Computed values

HfZrV2Re2 (space group Imm2), 1 + 1 superlattice; GGA-PBEsol; formation energy: -0.39 eV/atom
NbMoSe4 (space group P-6m2); DFT-LDA (remark: doubtful: it includes the strain energy of another functional's geometry); formation energy: -0.78 eV/atom
trigonal Sn<sub>2</sub>S<sub>2</sub>TeSe (space group #156), m/n superlattice, m = 1, n = 1; DFT-LDA (remark: doubtful: it includes the strain energy of another functional's geometry); formation energy: -0.30 eV/atom
monoclinic HfTiN<sub>2</sub> (space group #12); WC; formation energy: -2.13 eV/atom
Hf2Zr2H7O (space group Pm), 2 + 2 superlattice; GGA-PBE; formation energy: -0.85 eV/atom
tetragonal CoNiGe<sub>4</sub> (space group #123); revPBE (remark: doubtful: it includes the strain energy of another functional's geometry); formation energy: -0.14 eV/atom
tetragonal CoRh (space group #129), m/n superlattice, m = 2, n = 2; PET-OMat-S (machine-learned potential); formation energy: 0.05 eV/atom
MgGeAsP (space group I212121), 1 + 1 superlattice; r²SCAN; formation energy: -0.38 eV/atom
MnP-type palladium monogermanide (space group #62); GGA-PBE (remark: doubtful: it includes the strain energy of another functional's geometry); formation energy: -0.43 eV/atom
Mo3Ir (space group Pm-3n); GGA-PBEsol (remark: doubtful: it includes the strain energy of another functional's geometry); formation energy: -0.09 eV/atom
Fe2CoAg (space group Pmmm); r²SCAN (remark: doubtful: it includes the strain energy of another functional's geometry); formation energy: 0.19 eV/atom
orthorhombic FeCo<sub>3</sub> (space group #25); PET-OMat-S (machine-learned potential); formation energy: 0.03 eV/atom